{"formula": "tetragonal TiFe2Al5", "sg": "I4/mmm, #139", "xc": "DFT-r2SCAN", "a [Å]": 3.843, "length of lattice vector c [Å]": 15.29, "density ρ [g/cm³]": 4.330, "nearest-neighbor distance averaged over all atoms [Å]": 2.609, "shortest interatomic contact [Å]": 2.572}
{"formula": "monoclinic In4Al3AsSb6", "sg": "Cm, #8", "case": "neutral point defect V_In (site 3 of 4), supercell size: 42 atoms", "xc": "DFT-r2SCAN", "calculated max. energy gap near EF [eV]": 0.599, "calculated highest occupied to lowest unoccupied eigenvalue gap [eV]": 0.000}